| compound | symmetry | system | theory | remark | smaller of the 2 distinct ionization energies [eV] | ionization potential, higher of its 2 distinct values [eV] |
|---|---|---|---|---|---|---|
| MgO | Fm-3m | (111) surface, 17.0 Å slab, with a stepped cut in a cell of 5.93 × 5.93 Å at 60° | r2SCAN | may depend on the slab's thickness; may be a surface state | 3.84 | 6.46 |